Simulation summary

Br1 Mg1 Nb1 P1 (space group #25)
functional: r²SCAN
near-Fermi-level density of states (DOS, window half-width ≈ 0.2 eV): 0.511 states/eV per atom
mean Fermi velocity ⟨vF⟩: 3.857 10⁵ m/s

Pb7S4Se3 (space group R-3m), R-3m order with 43% unlike pairs
functional: PBE
V/N: 28.8 Å³/atom

LiVO2 (space group I41/amd), +2.4% uniaxial strain along [110]
functional: PBE
cell length a: 5.859 angstrom
lattice parameter c: 8.302 angstrom
density: 4.192 g/cm³
avg. NN distance rNN: 2.026 angstrom
minimum first-shell distance around V: 2.011 angstrom
maximum distance from V to its first-shell neighbors: 2.051 angstrom
experiment: unstrained LiVO2 (R-3m): density = 4.4 g/cm³

Bi1 Li1 O6 Ti2 (space group #123)
functional: PBE
calculated E_gap: 2.02 eV

Fe1 Li2 Mn1 O4 (space group #3), (001)-plane biaxial strain: -0.5%
functional: PBE
remark: doubtful
lattice parameter c: 4.318 angstrom
maximum distance from O to its first-shell neighbors: 2.249 angstrom

C3 Ge1 Si4 (space group #38)
functional: r²SCAN
enthalpy of formation: 0.16 eV/atom

wurtzite cadmium(II) sulfide (space group #186), (0001)-plane biaxial strain: -0.75%
functional: PBE
remark: doubtful
low-frequency dielectric constant: 10.0
experiment: unstrained CdS (wurtzite, P63mc): static permittivity = 8.7 (298 K, clamped)

TaNbN2 (space group P-6)
functional: optB88-vdW
remark: doubtful
near-Fermi-level density of states (DOS, window half-width ≈ 0.4 eV): 0.132 states/eV per atom